Computed values

According to r²SCAN+rVV10, CoRhPtAl4 (C2/m, No. 12) has an average volume per atom of 14.0 A^3/atom.
According to vdW-DF-cx, a neutral Ta vacancy (V_Ta) (site 1 of 3) in Ta3MoSi2C6 (P3m1, No. 156) (48-atom cell, from the pure elements) (remark: doubtful: it includes the strain energy of another functional's geometry) has a formation enthalpy of 4.36 eV.
According to r²SCAN, a neutral Al vacancy (V_Al) in PtCu2Al (P4/mmm, No. 123) (32-atom cell) has an average displacement of first-nearest-neighbor atoms away from the defect site of -0.026 Å and a largest host-atom relaxation distance of 0.044 Å.
At the HSEsol level, Ni2V2O7 (C2/c) (remark: not the ground state) shows a calculated band gap of 3.29 eV.
At the r²SCAN level, the (001) surface of Hf2CuGe2 (C2/m) (8.6 Å film) shows a surface formation energy of 1.81 J m⁻².
At the GGA-PBEsol level, a (100) surface slab of KAuBr3 (about 11 Å thick (on the ordered crystal's own axes)) shows a unit cell dimension a of 7.225 Å, a unit-cell parameter b of 8.054 Å, a mean nearest-neighbor separation of 2.630 Å and a distance between the outermost atomic planes of 10.55 Å.
At the SevenNet-0 (machine-learned potential) level, ordered CdAl0.75Ga0.25BiTe (R3m, No. 160) shows an incompressibility of 35 GPa.
According to PET-MAD-S 1.6 (machine-learned potential), a neutral Rh vacancy (V_Rh) (site 2 of 2) in Ba2Rh (P-3m1, No. 164) (36-atom cell, Ba-rich) has a formation enthalpy of -0.40 eV.
According to GGA-PBEsol, Cd8SeS3Te4 (Pm) has an E_f of -0.45 eV/atom.
At the r²SCAN+rVV10 level, an Ag-on-Co substitution (Ag_Co) (12-fold site) in Co2Al5 (P6_3/mmc, No. 194) (1 in 8) shows a mean density of states in a window of roughly ±0.4 eV centred on EF of 0.277 states/eV per atom.
According to HSE06, the (0001) face of FeRh4Si2 (R-3m, No. 166) (6.6 Å film) has a calculated band gap of 0.00 eV.
According to GGA-PBEsol, neutral interstitial C (C_i) in Cr8Ru (I4/mmm, No. 139) (27-atom cell) has a mean density of states in a window of roughly ±0.4 eV centred on EF of 1.003 states/eV per atom.
At the MS1 level, the (100) face of BaIrCu (C2/m, No. 12) (5.3 Å film) (remark: doubtful: it includes the strain energy of another functional's geometry) shows a surface formation energy of 0.55 J m⁻².
At the r²SCAN level, a C-on-B substitution (C_B) in Zr2B (R-3m, No. 166) (1 in 8) shows a mean density of states in a window of roughly ±0.4 eV centred on EF of 0.626 states/eV per atom.
At the HSEsol+SOC level, the (010) face of alpha-RhBi2 (10.2 Å film) shows a calculated band gap of 0.00 eV. As measured, bulk RhBi2 (phase not stated) has a band gap of 0 eV (a metal, no gap).
According to r²SCAN, the (10-10) face of RbAgF2 (R-3m, No. 166) (4.7 Å film) has an ionization potential of 4.67 eV.
According to optPBE-vdW, Ti3Co4Zn (R-3m, No. 166) has a mean density of states in a window of roughly ±0.4 eV centred on EF of 0.743 states/eV per atom, a spin polarization around the Fermi energy of 27.75 % and a highest spin moment of any atom of 0.699 μB.
At the GGA-PBEsol level, a neutral Au vacancy (V_Au) (12-fold site) in Sc6Au5Ga (C2/m, No. 12) (36-atom cell) shows a mean density of states in a window of roughly ±0.4 eV centred on EF of 0.828 states/eV per atom.
At the HSE12s level, Mg2Ir2Al (Immm, No. 71) shows a calculated band gap of 0.00 eV.
According to MACE-MPA-0+D3(BJ) (machine-learned potential), La2SiBr2 (C2/m) has a Voigt–Reuss–Hill shear modulus of 10.32 GPa, a polycrystalline Young's modulus (Hill) of 26.97 GPa and a Poisson's ratio from the Hill-averaged bulk and shear moduli of 0.307.
According to MACE-MPA-0 (machine-learned potential), Sc2Ta3C4 (C2/m, No. 12) has an incompressibility of 202 GPa.
According to HSE06, a neutral Ni vacancy in Rb2Co2NiS4 (Fmmm) (36-atom cell) has a calculated largest energy gap near the Fermi level of 1.003 eV, a calculated gap between the highest occupied and lowest unoccupied levels of 1.003 eV, a net spin magnetization integrated over the cell of 10 μB and a highest spin moment of any atom of 1.396 μB.
According to LDA, Y2Sc4Ge3O2 (I4/mmm, No. 139) (remark: doubtful: it includes the strain energy of another functional's geometry) has an E_f of -1.87 eV/atom.
At the r²SCAN+D3(BJ) level, the (11-20) surface of BaCuSb (P63/mmc) (9.1 Å film) shows an E_vac − E_CBM of 2.46 eV.